Simulation summary

Calculations on Ir3 Li4 O8 Ta1 [R-3m, No. 166] with vdW-DF2 yield a mean atomic volume of 11.1 Å³/atom.
With SCAN, we obtain for ordered CdSe0.5Te0.5 [R3m, No. 160] a calculated VBM–CBM gap of 0.46 eV.
With DFT-PBEsol, we obtain for Al1 Ga1 In2 O6 [R3, No. 146] a ΔHf of -2.04 eV/atom.
With DFT-PBE, we obtain for B6 Mg2 W1 [P6/mmm, No. 191] (biaxially strained by -1% in the (0001) plane) a mean density of states in a window of roughly ±0.2 eV centred on EF of 0.242 states/eV per atom.